| formula | space group | system | theory | remark | result |
|---|---|---|---|---|---|
| SnCaS₂ | P2₁/m | negative charge carriers (e⁻) | r2SCAN + SOC | The undoped crystal's own electrons and holes change the coefficient by 10 μV/K or more up to 10¹⁸ per cm³ at 900 K, and the second set's often at heavier doping and lower temperature too. Those values hang on the gap, and on giving electrons and holes the same relaxation time. r2SCAN usually makes a gap too narrow. HSE06 gives these bands a gap of 0.81 eV | S at carrier concentration 1e+18 cm⁻³ and T = 300 K -314 μV/K; S at carrier concentration 1e+19 cm⁻³ and T = 300 K -140 μV/K; S at carrier concentration 1e+20 cm⁻³ and T = 300 K -46 μV/K |
| TiAl₂CaO₆ | C2/c | valence-band holes | r2SCAN + SOC | The holes are so heavy that they may hop rather than move in bands, which the calculation assumes | S at carrier concentration 1e+18 cm⁻³ and T = 300 K 750 μV/K; S at carrier concentration 1e+19 cm⁻³ and T = 300 K 552 μV/K; S at carrier concentration 1e+20 cm⁻³ and T = 300 K 354 μV/K; S at carrier concentration 1e+21 cm⁻³ and T = 300 K 159 μV/K |
| SnNb₂O₆ (tin niobate) | R3 | valence-band holes | r2SCAN + SOC | - | S at carrier concentration 1e+18 cm⁻³ and T = 300 K 746 μV/K; S at carrier concentration 1e+19 cm⁻³ and T = 300 K 548 μV/K; S at carrier concentration 1e+20 cm⁻³ and T = 300 K 348 μV/K; S at carrier concentration 1e+21 cm⁻³ and T = 300 K 138 μV/K |
| Nb9VO25 | I-4 | electrons | HSE06 + SOC | - | S at carrier concentration 1e+18 cm⁻³ and T = 300 K -583 μV/K; S at carrier concentration 1e+19 cm⁻³ and T = 300 K -385 μV/K; S at carrier concentration 1e+20 cm⁻³ and T = 300 K -183 μV/K; S at carrier concentration 1e+21 cm⁻³ and T = 300 K -26 μV/K |
| CaAl₂O₄ (monocalcium aluminate) | P6₃ | valence-band holes | r2SCAN + SOC | - | S at carrier concentration 1e+18 cm⁻³ and T = 300 K 644 μV/K; S at carrier concentration 1e+19 cm⁻³ and T = 300 K 447 μV/K; S at carrier concentration 1e+20 cm⁻³ and T = 300 K 252 μV/K; S at carrier concentration 1e+21 cm⁻³ and T = 300 K 81 μV/K |
| ErSCl | Pmmn | holes | r2SCAN + SOC | - | S at carrier concentration 1e+18 cm⁻³ and T = 300 K 532 μV/K; S at carrier concentration 1e+19 cm⁻³ and T = 300 K 334 μV/K; S at carrier concentration 1e+20 cm⁻³ and T = 300 K 144 μV/K; S at carrier concentration 1e+21 cm⁻³ and T = 300 K 50 μV/K |
| In₂HgCu₂S₅ | Cm | negative charge carriers (e⁻) | r2SCAN + SOC | The undoped crystal's own electrons and holes change the coefficient by 10 μV/K or more up to 10¹⁸ per cm³ at 300 K, up to 10¹⁹ at 600 K and up to 10¹⁹ at 900 K, and the second set's often at heavier doping and lower temperature too. Those values hang on the gap, and on giving electrons and holes the same relaxation time. r2SCAN usually makes a gap too narrow. HSE06 gives these bands a gap of 0.75 eV | S at carrier concentration 1e+18 cm⁻³ and T = 300 K -54 μV/K; S at carrier concentration 1e+19 cm⁻³ and T = 300 K -60 μV/K; S at carrier concentration 1e+20 cm⁻³ and T = 300 K -25 μV/K |
| AgYTe₂ | P4̄2₁m | negative charge carriers (e⁻) | HSE06 + SOC | - | S at carrier concentration 1e+18 cm⁻³ and T = 300 K -467 μV/K; S at carrier concentration 1e+19 cm⁻³ and T = 300 K -277 μV/K; S at carrier concentration 1e+20 cm⁻³ and T = 300 K -134 μV/K; S at carrier concentration 1e+21 cm⁻³ and T = 300 K -53 μV/K |
| ZnMgTe₂ | Pmn2₁ | valence-band holes | r2SCAN + SOC | - | S at carrier concentration 1e+18 cm⁻³ and T = 300 K 487 μV/K; S at carrier concentration 1e+19 cm⁻³ and T = 300 K 296 μV/K; S at carrier concentration 1e+20 cm⁻³ and T = 300 K 134 μV/K; S at carrier concentration 1e+21 cm⁻³ and T = 300 K 35 μV/K |
| NbAg₃S₄ | P4̄3m | negative charge carriers (e⁻) | r2SCAN + SOC | - | S at carrier concentration 1e+18 cm⁻³ and T = 300 K -636 μV/K; S at carrier concentration 1e+19 cm⁻³ and T = 300 K -438 μV/K; S at carrier concentration 1e+20 cm⁻³ and T = 300 K -245 μV/K; S at carrier concentration 1e+21 cm⁻³ and T = 300 K -86 μV/K |
| Sr₂SnO₄ (strontium orthostannate) | Cmce | negative charge carriers (e⁻) | HSE06 + SOC | - | S at carrier concentration 1e+18 cm⁻³ and T = 300 K -370 μV/K; S at carrier concentration 1e+19 cm⁻³ and T = 300 K -183 μV/K; S at carrier concentration 1e+20 cm⁻³ and T = 300 K -54 μV/K |
| La₂SiO₄CN₂ | P2₁/c | valence-band holes | HSE06 + SOC | - | S at carrier concentration 1e+18 cm⁻³ and T = 300 K 668 μV/K; S at carrier concentration 1e+19 cm⁻³ and T = 300 K 470 μV/K; S at carrier concentration 1e+20 cm⁻³ and T = 300 K 276 μV/K; S at carrier concentration 1e+21 cm⁻³ and T = 300 K 100 μV/K |
| C2H5KN3O4PS | P-1 | holes | HSE06 + SOC | The holes are so heavy that they may hop rather than move in bands, which the calculation assumes | S at carrier concentration 1e+18 cm⁻³ and T = 300 K 767 μV/K; S at carrier concentration 1e+19 cm⁻³ and T = 300 K 569 μV/K; S at carrier concentration 1e+20 cm⁻³ and T = 300 K 370 μV/K; S at carrier concentration 1e+21 cm⁻³ and T = 300 K 167 μV/K |
| BaGeSi₃O₉ | P6̄c2 | valence-band holes | HSE06 + SOC | - | S at carrier concentration 1e+18 cm⁻³ and T = 300 K 693 μV/K; S at carrier concentration 1e+19 cm⁻³ and T = 300 K 495 μV/K; S at carrier concentration 1e+20 cm⁻³ and T = 300 K 296 μV/K; S at carrier concentration 1e+21 cm⁻³ and T = 300 K 106 μV/K |
| Ag₂KPS₄ | I4̄2m | valence-band holes | r2SCAN + SOC | - | S at carrier concentration 1e+18 cm⁻³ and T = 300 K 425 μV/K; S at carrier concentration 1e+19 cm⁻³ and T = 300 K 233 μV/K; S at carrier concentration 1e+20 cm⁻³ and T = 300 K 87 μV/K; S at carrier concentration 1e+21 cm⁻³ and T = 300 K 57 μV/K |
| BiAs₂S₄ | P1 | valence-band holes | HSE06 + SOC | - | S at carrier concentration 1e+18 cm⁻³ and T = 300 K 532 μV/K; S at carrier concentration 1e+19 cm⁻³ and T = 300 K 338 μV/K; S at carrier concentration 1e+20 cm⁻³ and T = 300 K 169 μV/K; S at carrier concentration 1e+21 cm⁻³ and T = 300 K 59 μV/K |
| Ti₃ZrSr₄O₁₂ | Pmmm | valence-band holes | HSE06 + SOC | - | S at carrier concentration 1e+18 cm⁻³ and T = 300 K 699 μV/K; S at carrier concentration 1e+19 cm⁻³ and T = 300 K 501 μV/K; S at carrier concentration 1e+20 cm⁻³ and T = 300 K 309 μV/K; S at carrier concentration 1e+21 cm⁻³ and T = 300 K 139 μV/K |
| WMo2Te6 | P3m1 | electrons | r2SCAN + SOC | The undoped crystal's own electrons and holes change the coefficient by 10 μV/K or more up to 10¹⁸ per cm³ at 600 K and up to 10¹⁹ at 900 K, and the second set's often at heavier doping and lower temperature too. Those values hang on the gap, and on giving electrons and holes the same relaxation time. r2SCAN usually makes a gap too narrow. HSE06 gives these bands a gap of 0.87 eV | S at carrier concentration 1e+18 cm⁻³ and T = 300 K -599 μV/K; S at carrier concentration 1e+19 cm⁻³ and T = 300 K -403 μV/K; S at carrier concentration 1e+20 cm⁻³ and T = 300 K -219 μV/K; S at carrier concentration 1e+21 cm⁻³ and T = 300 K -69 μV/K |
| BiBa₆P₃ | P2₁/m | negative charge carriers (e⁻) | HSE06 + SOC | - | S at carrier concentration 1e+18 cm⁻³ and T = 300 K -442 μV/K; S at carrier concentration 1e+19 cm⁻³ and T = 300 K -250 μV/K; S at carrier concentration 1e+20 cm⁻³ and T = 300 K -110 μV/K; S at carrier concentration 1e+21 cm⁻³ and T = 300 K -42 μV/K |
| BiAuCa | F4̄3m | valence-band holes | r2SCAN + SOC | The undoped crystal's own electrons and holes change the coefficient by 10 μV/K or more up to 10²⁰ per cm³ at 300 K, up to 10²⁰ at 600 K and up to 10²⁰ at 900 K, and the second set's often at heavier doping and lower temperature too. Those values, of which some even have their sign reversed, hang on the overlap, and on giving electrons and holes the same relaxation time. r2SCAN can close a real gap. HSE06 gives these bands no gap | S at carrier concentration 1e+18 cm⁻³ and T = 300 K -33 μV/K; S at carrier concentration 1e+19 cm⁻³ and T = 300 K -34 μV/K; S at carrier concentration 1e+20 cm⁻³ and T = 300 K -37 μV/K; S at carrier concentration 1e+21 cm⁻³ and T = 300 K 13 μV/K |
| GaLaTeO₆ | P3̄1c | negative charge carriers (e⁻) | r2SCAN + SOC | - | S at carrier concentration 1e+18 cm⁻³ and T = 300 K -423 μV/K; S at carrier concentration 1e+19 cm⁻³ and T = 300 K -231 μV/K; S at carrier concentration 1e+20 cm⁻³ and T = 300 K -82 μV/K; S at carrier concentration 1e+21 cm⁻³ and T = 300 K -12 μV/K |
| SnSr₄Se₅ | I4 | negative charge carriers (e⁻) | HSE06 + SOC | - | S at carrier concentration 1e+18 cm⁻³ and T = 300 K -622 μV/K; S at carrier concentration 1e+19 cm⁻³ and T = 300 K -424 μV/K; S at carrier concentration 1e+20 cm⁻³ and T = 300 K -222 μV/K; S at carrier concentration 1e+21 cm⁻³ and T = 300 K -34 μV/K |
| Ca₅SrS₆ | C2/m | negative charge carriers (e⁻) | r2SCAN + SOC | - | S at carrier concentration 1e+18 cm⁻³ and T = 300 K -502 μV/K; S at carrier concentration 1e+19 cm⁻³ and T = 300 K -306 μV/K; S at carrier concentration 1e+20 cm⁻³ and T = 300 K -130 μV/K; S at carrier concentration 1e+21 cm⁻³ and T = 300 K -30 μV/K |
| SrGe₂ (strontium digermanide) | P3̄m1 | negative charge carriers (e⁻) | r2SCAN + SOC | The undoped crystal's own electrons and holes change the coefficient by 10 μV/K or more up to 10²¹ per cm³ at 300 K, up to 10²¹ at 600 K and up to 10²¹ at 900 K, and the second set's often at heavier doping and lower temperature too. Those values hang on the overlap, and on giving electrons and holes the same relaxation time. r2SCAN can close a real gap. HSE06 gives these bands no gap | S at carrier concentration 1e+18 cm⁻³ and T = 300 K -19 μV/K; S at carrier concentration 1e+19 cm⁻³ and T = 300 K -19 μV/K; S at carrier concentration 1e+20 cm⁻³ and T = 300 K -23 μV/K; S at carrier concentration 1e+21 cm⁻³ and T = 300 K -28 μV/K |